Simulation summary

## gaseous B(CH2tBu)Cl2, name: dichloro(neopentyl)borane
G0W0@ωB97X-D3(BJ)//ωB97X-D3(BJ) results
remark: not checked against measurements
IE of occupied level 15, numbered from the top with degenerate levels merged: 22.4 eV
IE of occupied level 16, numbered from the top with degenerate levels merged: 25.3 eV
IE of occupied level 17, numbered from the top with degenerate levels merged: 25.9 eV
IE of occupied level 18, numbered from the top with degenerate levels merged: 26.3 eV